DFT results

r2SCAN meta-GGA run on amorphous In-Ga-Zn-O (In:Ga:Zn = 3:1:1) (remark: a learned potential made the glass) finished: share of Zn atoms with coordination number 3 = 4 %, share of Zn atoms with coordination number 4 = 75 %, share of Zn atoms with coordination number 5 = 20 %, share of Zn atoms with coordination number 6 = 1 %